delafossite CoPtO2, under biaxial strain of -1.5% in the (10-10) plane | r2SCAN+SOC (remark: doubtful: the average over energy may be far from the value at the Fermi level itself, and can even change the other way) | density of states within about 0.2 eV of the Fermi level 0.095 states/eV per atom
InAuLaGe2 in #119, lattice parameters set to LaAuAgGe2 values | HSE06 | density of states within about 0.2 eV of the Fermi level 0.385 states/eV per atom
V2TaSiC4 in #156, under biaxial strain of -2% in the (10-10) plane | HSE06 | density of states within about 0.2 eV of the Fermi level 0.402 states/eV per atom | energy relative to the unstrained cell 11.53 meV/atom | mean in-plane stress, positive in tension -8.109 GPa
ordered Hf0.5Ti0.5PdW in #44, [010] axis strained uniaxially by +2.25% | PBEsol | density of states within about 0.2 eV of the Fermi level 1.161 states/eV per atom | energy relative to the unstrained cell 7.135 meV/atom | uniaxial stress, positive in tension 5.444 GPa
rock-salt tantalum carbide in #225 | SCAN | density of states within about 0.2 eV of the Fermi level 0.300 states/eV per atom | mean Fermi velocity 9.956 10⁵ m/s
Sn2AgSb in #160 | rev-vdW-DF2 | density of states within about 0.2 eV of the Fermi level 0.496 states/eV per atom | mean Fermi velocity 8.329 10⁵ m/s
GaInTe in #156, [0001] axis strained uniaxially by +2% | LDA | density of states within about 0.2 eV of the Fermi level 0.331 states/eV per atom | mean Fermi velocity 8.271 10⁵ m/s | energy relative to the unstrained cell 0.831 meV/atom | uniaxial stress, positive in tension 0.617 GPa
CaF2-type iron disilicide, under biaxial strain of +1% in the (111) plane, other dimensions fixed | LDA | density of states within about 0.2 eV of the Fermi level 0.855 states/eV per atom | mean Fermi velocity 4.124 10⁵ m/s | energy relative to the unstrained cell 3.241 meV/atom | mean in-plane stress, positive in tension 4.086 GPa